At the r2SCAN+rVV10 level, monoclinic RbGeIBr2 (P2_1/m) shows a n(Rb 4p) per atom summed over filled states of 6.0, an occupied Rb 4p band center relative to the valence band maximum of -9.66 eV, a n(Ge 4s) per atom summed over filled states of 1.8, an occupied Ge 4s band center relative to the valence band maximum of -5.92 eV, a n(Ge 4p) per atom summed over filled states of 1.9 and a n(I 5p) per atom summed over filled states of 5.3. At the DFT-r2SCAN level, monoclinic V6P2N (C2/m) shows a n(V 3d) per atom summed over filled states of 3.9, an E_F-referenced center of mass of the occupied V 3d partial DOS of -2.27 eV, a n(P 3p) per atom summed over filled states of 3.7, an E_F-referenced center of mass of the occupied P 3p partial DOS of -5.16 eV, a n(N 2p) per atom summed over filled states of 4.1 and an E_F-referenced center of mass of the occupied N 2p partial DOS of -6.29 eV. At the DFT-r2SCAN level, Sr2SnN2 (Cmce) shows a n(Sn 5s) per atom summed over filled states of 1.3, an E_F-referenced center of mass of the occupied Sn 5s partial DOS of -7.39 eV, a n(Sn 5p) per atom summed over filled states of 2.1, an E_F-referenced center of mass of the occupied Sn 5p partial DOS of -3.01 eV, a n(N 2p) per atom summed over filled states of 4.6 and an E_F-referenced center of mass of the occupied N 2p partial DOS of -1.97 eV. At the r2SCAN+rVV10 level, monoclinic PbZnInCl5 (C2/c) shows a n(Pb 6s) per atom summed over filled states of 2.0, an occupied Pb 6s band center relative to the valence band maximum of -6.34 eV, a n(Pb 6p) per atom summed over filled states of 1.2, a n(Zn 3d) per atom summed over filled states of 10, an occupied Zn 3d band center relative to the valence band maximum of -5.92 eV and a n(In 5s) per atom summed over filled states of 2.0. At the r2SCAN+U level, monoclinic Sr2MnO4 (P2_1/c) shows a n(Mn 3d) per atom summed over filled states of 4.9, an occupied Mn 3d band center relative to the valence band maximum of -4.22 eV, a n(O 2p) per atom summed over filled states of 5.1 and an occupied O 2p band center relative to the valence band maximum of -3.23 eV. At the DFT-r2SCAN level, hexagonal Cr4ZnC2As (P-6m2) shows a n(As 4s) per atom summed over filled states of 1.6, an E_F-referenced center of mass of the occupied As 4s partial DOS of -11.71 eV, a n(As 4p) per atom summed over filled states of 3.6 and an E_F-referenced center of mass of the occupied As 4p partial DOS of -4.08 eV. At the DFT-r2SCAN level, orthorhombic VRuP (Pnma) shows a n(V 3d) per atom summed over filled states of 3.9, an E_F-referenced center of mass of the occupied V 3d partial DOS of -1.71 eV, a n(Ru 4d) per atom summed over filled states of 7.3, an E_F-referenced center of mass of the occupied Ru 4d partial DOS of -3.15 eV, a n(P 3p) per atom summed over filled states of 3.6 and an E_F-referenced center of mass of the occupied P 3p partial DOS of -5.25 eV. At the DFT-r2SCAN level, orthorhombic BaNiS2 (Cmcm) shows a n(Ba 5p) per atom summed over filled states of 6.0, an occupied Ba 5p band center relative to the valence band maximum of -13.14 eV, a n(Ni 3d) per atom summed over filled states of 8.7, an occupied Ni 3d band center relative to the valence band maximum of -1.73 eV, a n(S 3p) per atom summed over filled states of 5.0 and an occupied S 3p band center relative to the valence band maximum of -3.36 eV. According to r2SCAN+rVV10, orthorhombic Ca3Pt (Cmcm) has a n(Pt 5d) per atom summed over filled states of 9.5 and an E_F-referenced center of mass of the occupied Pt 5d partial DOS of -3.15 eV. At the r2SCAN+rVV10 level, AgBi4Te7 (P-3m1) shows a n(Ag 4d) per atom summed over filled states of 9.8, an E_F-referenced center of mass of the occupied Ag 4d partial DOS of -4.03 eV, a n(Bi 6s) per atom summed over filled states of 1.9, an E_F-referenced center of mass of the occupied Bi 6s partial DOS of -10.83 eV, a n(Bi 6p) per atom summed over filled states of 2.6 and a n(Te 5s) per atom summed over filled states of 1.9. At the DFT-r2SCAN level, orthorhombic Sc5HfGa6 (Immm) shows a n(Sc 3d) per atom summed over filled states of 1.9, an E_F-referenced center of mass of the occupied Sc 3d partial DOS of -2.11 eV, a n(Hf 5d) per atom summed over filled states of 3.2, an E_F-referenced center of mass of the occupied Hf 5d partial DOS of -2.43 eV, a n(Ga 4s) per atom summed over filled states of 1.2 and an E_F-referenced center of mass of the occupied Ga 4s partial DOS of -6.95 eV. According to r2SCAN+rVV10, monoclinic La6IrPt2Br3 (C2/m) has a n(Pt 5d) per atom summed over filled states of 8.8, an E_F-referenced center of mass of the occupied Pt 5d partial DOS of -4.03 eV, a n(Br 4p) per atom summed over filled states of 5.4 and an E_F-referenced center of mass of the occupied Br 4p partial DOS of -5.92 eV. According to DFT-r2SCAN, tetragonal Sc2Cu4As5 (I4/mmm) has a n(As 4p) per atom summed over filled states of 3.9 and an E_F-referenced center of mass of the occupied As 4p partial DOS of -3.65 eV. At the r2SCAN+rVV10 level, monoclinic K4Ba2GeP4 (Cc) shows a n(K 3p) per atom summed over filled states of 6.0, an occupied K 3p band center relative to the valence band maximum of -14.46 eV, a n(Ba 5p) per atom summed over filled states of 6.0, an occupied Ba 5p band center relative to the valence band maximum of -13.04 eV, a n(Ge 4s) per atom summed over filled states of 1.3 and an occupied Ge 4s band center relative to the valence band maximum of -8.89 eV. According to r2SCAN+rVV10, triclinic C13H15Cl4N3O2Sn (P-1) has a n(Cl 3p) per atom summed over filled states of 5.5 and an occupied Cl 3p band center relative to the valence band maximum of -2.07 eV. At the DFT-r2SCAN level, hexagonal CaMgNi (P-62m) shows a n(Ni 3d) per atom summed over filled states of 9.2 and an E_F-referenced center of mass of the occupied Ni 3d partial DOS of -1.30 eV. According to DFT-r2SCAN, SrNiCuSi (P-6m2) has a n(Ni 3d) per atom summed over filled states of 9.0, an E_F-referenced center of mass of the occupied Ni 3d partial DOS of -1.91 eV, a n(Cu 3d) per atom summed over filled states of 9.7, an E_F-referenced center of mass of the occupied Cu 3d partial DOS of -3.63 eV, a n(Si 3p) per atom summed over filled states of 3.7 and an E_F-referenced center of mass of the occupied Si 3p partial DOS of -3.34 eV. According to r2SCAN+rVV10, monoclinic Ag5MnTe6 (C2/m) has a n(Ag 4d) per atom summed over filled states of 9.8, an E_F-referenced center of mass of the occupied Ag 4d partial DOS of -4.52 eV, a n(Mn 3d) per atom summed over filled states of 5.4, an E_F-referenced center of mass of the occupied Mn 3d partial DOS of -3.37 eV, a n(Te 5s) per atom summed over filled states of 1.9 and an E_F-referenced center of mass of the occupied Te 5s partial DOS of -11.42 eV. At the r2SCAN+rVV10 level, orthorhombic Sr2BiGeS5 (Cmc2_1) shows a n(S 3p) per atom summed over filled states of 4.9 and an E_F-referenced center of mass of the occupied S 3p partial DOS of -3.86 eV. According to DFT-r2SCAN, CaPtP (I41md) has a n(Pt 5d) per atom summed over filled states of 9.1, an E_F-referenced center of mass of the occupied Pt 5d partial DOS of -3.68 eV, a n(P 3p) per atom summed over filled states of 4.1 and an E_F-referenced center of mass of the occupied P 3p partial DOS of -3.69 eV. According to r2SCAN+rVV10, C7H4N4S (P21/c) has a n(S 3p) per atom summed over filled states of 3.7 and an occupied S 3p band center relative to the valence band maximum of -3.31 eV. According to DFT-r2SCAN, monoclinic FeCo4Ni8 (C2/m) has a n(Fe 3d) per atom summed over filled states of 6.7, an E_F-referenced center of mass of the occupied Fe 3d partial DOS of -3.32 eV, a n(Co 3d) per atom summed over filled states of 7.7, an E_F-referenced center of mass of the occupied Co 3d partial DOS of -2.85 eV, a n(Ni 3d) per atom summed over filled states of 8.8 and an E_F-referenced center of mass of the occupied Ni 3d partial DOS of -2.37 eV. According to r2SCAN+rVV10, monoclinic C11H12ClN (P2_1) has a n(C 2p) per atom summed over filled states of 2.8, an occupied C 2p band center relative to the valence band maximum of -4.76 eV, a n(H 1s) per atom summed over filled states of 0.6, an occupied H 1s band center relative to the valence band maximum of -6.07 eV, a n(N 2p) per atom summed over filled states of 3.8 and an occupied N 2p band center relative to the valence band maximum of -8.08 eV. According to DFT-r2SCAN, tetragonal ordered CsSr0.5Ca0.5F3 (P4/mmm) has a n(Cs 5p) per atom summed over filled states of 5.9, an occupied Cs 5p band center relative to the valence band maximum of -4.66 eV, a n(F 2p) per atom summed over filled states of 5.8 and an occupied F 2p band center relative to the valence band maximum of -0.61 eV.